| Compound | Theory | Remark | E(substitutional Sb) − E(most stable Sb state there) [eV] | E(Sb_Ru + V_Ru pair) − E(most stable Sb state there) [eV] |
|---|---|---|---|---|
| Sb diffusion in bulk Ru | DFT-r2SCAN | this method missed its lab check | 0.00 | 2.16 |